First-principles data

Calculations on Ta4Sn (C2/m) with r2SCAN meta-GGA yield a density of states at the Fermi level of 0.83 per eV per atom. With r2SCAN+U, we obtain for Mg(VO)2(PO4)2 (C2/m) an atomic volume of 12.2 Å^3/atom. With r2SCAN meta-GGA, we obtain for Cs4CaF5 (I4/m) a Bader partial charge averaged over Cs sites of 0.76 e, a Bader partial charge averaged over Ca sites of 1.65 e and a Bader partial charge averaged over F sites of -0.88 e. Calculations on Ru2PdGa3 (Cmmm) with r2SCAN meta-GGA yield an atomic volume of 13.7 Å^3/atom. With r2SCAN + SOC, we obtain for C7H3O2N2Cl (P-1) a SOC-induced valence-band spin splitting of 0.00 meV, a valence-band spin-splitting coefficient α of 0.00 eV Å, a magnitude of the conduction-band spin splitting of 0.00 meV and a spin-splitting coefficient αCB of 0.00 eV Å. Calculations on Sr2FeInO5 (Cmc21) with r2SCAN+U yield an average QTAIM atomic volume of Sr of 15.7 Å3, an average QTAIM atomic volume of Fe of 9.2 Å3, an average QTAIM atomic volume of In of 12.1 Å3 and an average QTAIM atomic volume of O of 14.2 Å3. Calculations on Sr6Cu2In (Immm) with r2SCAN meta-GGA yield a Sr 4d partial density of states at the Fermi level per eV per Sr atom of 0.68, a Cu 3d partial density of states at the Fermi level per eV per Cu atom of 0.052, an In 5s partial density of states at the Fermi level per eV per In atom of 0.018 and an In 5p partial density of states at the Fermi level per eV per In atom of 1.08. Calculations on Sc2Pd9Ag (P4/mmm) with r2SCAN meta-GGA yield a formation enthalpy of -0.59 eV per atom. Calculations on YScZn2Sn2 (P63/mmc) with r2SCAN meta-GGA yield a density of states at the Fermi level of 0.18 per eV per atom. Calculations on PuBrF2 (Cmcm) with r2SCAN meta-GGA yield an electron mass parallel to the b-axis of 9.2 mₑ and a conduction-band effective mass along a of 21 mₑ. With r2SCAN+rVV10, we obtain for Ba6Sb2PCl3 (C2/m) an atomic volume of 37.8 Å^3/atom. Calculations on PaRu3Ga2 (P-3m1) with r2SCAN meta-GGA yield an average QTAIM atomic volume of Pa of 17.5 Å3, an average QTAIM atomic volume of Ru of 17.2 Å3 and an average QTAIM atomic volume of Ga of 12.7 Å3. Calculations on Sr2ScO3Cl (P4/nmm) with r2SCAN meta-GGA yield a size of the Cl NMR quadrupolar coupling CQ of 1.27 MHz and a frequency of the uppermost Cl NQR line of 0.637 MHz. Calculations on Ce5CmN6 (C2/m) with r2SCAN meta-GGA yield a Ce-projected spin moment magnitude from a calculation with spin-orbit coupling of 0.53 μ_B, a Cm spin moment magnitude (with SOC) of 6.28 μ_B and a total spin magnetic moment with spin-orbit coupling of 3.61 μB per formula unit. With r2SCAN meta-GGA, we obtain for MgCu2Zn (Fm-3m) an ε2^inter(0.5 eV) of 50, an ε2^inter(0.75 eV) of 9.8, an ε2^inter(1 eV) of 3.7, an ε2^inter(1.25 eV) of 1.8, an ε2^inter(1.5 eV) of 1.0 and an ε2^inter(2 eV) of 2.7. Calculations on Ni2Rh4Zn (C2/m) with r2SCAN meta-GGA yield a formation enthalpy of -0.07 eV per atom. With r2SCAN+rVV10, we obtain for CaLa2MgN (P4/mmm) an optical dielectric constant (real part, 633 nm) of -0.19 and an ε2 at 633 nm of 12. Calculations on In3UCl7 (Cm) with r2SCAN+U yield an effective density of states for holes at T = 300 K of 1.3e+19 per cm³, a splitting between the top valence band and the next same-spin band of 0.37 eV and a magnitude of the VBM offset between spin channels of 0.19 eV. Calculations on ScNiAl2 (Cmcm) with r2SCAN meta-GGA yield an elastic stiffness constant C44 of 82.5 GPa, an elastic stiffness constant C55 of 120 GPa and an elastic stiffness constant C66 of 66.8 GPa. Calculations on antiferrodistortive europium titanium oxide with r2SCAN meta-GGA yield a free-carrier plasma frequency of 0.58 eV, a root-mean-square Fermi velocity of 0.96 ×10⁵ m/s and a bulk resistivity × electron mean free path of 194 ×10⁻¹⁶ Ω m². Calculations on Y3Rh3Zn (Cmcm) with r2SCAN meta-GGA yield a zz component of the Zn electric-field-gradient tensor in its principal axis system of 8.90 ×10²¹ V/m², a quadrupole asymmetry parameter for zinc of 0.44, a size of the Zn NMR quadrupolar coupling CQ of 26.3 MHz and a frequency of the uppermost Zn NQR line of 7.60 MHz. With r2SCAN+rVV10, we obtain for CsNpSe2 (P63/mmc) an in-plane (ab) hole effective mass of 0.97 mₑ and a c-axis hole effective mass of 4.4 mₑ. Calculations on Ni2GeTe (Pmmn) with r2SCAN meta-GGA yield a wavelength of the reflectance dip of 450 nm and a reflectance R(λ_dip) of 37 %. Calculations on Pt2PdIn (I-4m2) with r2SCAN meta-GGA yield an elastic stiffness constant C11 of 248 GPa, an elastic stiffness constant C12 of 153 GPa, an elastic stiffness constant C13 of 179 GPa, an elastic stiffness constant C33 of 238 GPa, an elastic stiffness constant C44 of 79.7 GPa and an elastic stiffness constant C66 of 55.5 GPa. With r2SCAN+rVV10, we obtain for C9H10 (P21/c) an energy above the ground-state hull of 142 meV atom⁻¹, a cohesive energy of 4.91 eV per atom and a density of 1.20 g/cc. Calculations on TaCo2B3 (Pnma) with r2SCAN meta-GGA yield an elastic stiffness constant C11 of 545 GPa, an elastic stiffness constant C12 of 176 GPa, an elastic stiffness constant C13 of 141 GPa, an elastic stiffness constant C22 of 468 GPa, an elastic stiffness constant C23 of 199 GPa and an elastic stiffness constant C33 of 567 GPa. Calculations on FeCo3 (P4/nmm) with r2SCAN meta-GGA yield a Bader partial charge averaged over Fe sites of 0.26 e and a Bader partial charge averaged over Co sites of -0.09 e. Calculations on cristobalite-like GeSe2 (I-42d) with r2SCAN+rVV10 yield a modulus of rigidity of 14.0 GPa, a Young's modulus of 35.0 GPa, a negative ratio of transverse to axial strain of 0.25, a density of 4.73 g/cc, a bulk modulus of elasticity of 20.3 GPa and an elastic anisotropy index Aᵁ of 4.8. Experiment gives GeSe2 (amorphous) a shear modulus of 11 GPa, a Young's modulus of 27.5 GPa and a density of 4.22 g/cm³. Calculations on HfCo3Ga2 (Cmmm) with r2SCAN meta-GGA yield a shortest Co–Ga distance of 2.51 Å and a shortest Hf–Co distance of 2.57 Å. With r2SCAN meta-GGA, we obtain for CaBi3Ru4O14 (C2) an elastic stiffness constant C11 of 266 GPa, an elastic stiffness constant C12 of 85.0 GPa, an elastic stiffness constant C13 of 86.0 GPa, an elastic stiffness constant C22 of 271 GPa, an elastic stiffness constant C23 of 93.0 GPa and an elastic stiffness constant C33 of 284 GPa. Calculations on La4Sb2AsN2 (C2/m) with r2SCAN+rVV10 yield an elastic stiffness constant C11 of 62.1 GPa, an elastic stiffness constant C12 of 23.7 GPa, an elastic stiffness constant C13 of 19.2 GPa, an elastic stiffness constant C22 of 91.0 GPa, an elastic stiffness constant C23 of 43.2 GPa and an elastic stiffness constant C33 of 65.7 GPa. Calculations on Ni3ZnB (P63/mmc) with r2SCAN meta-GGA yield a shortest Ni–B distance of 1.94 Å and a shortest Ni–Zn distance of 2.57 Å.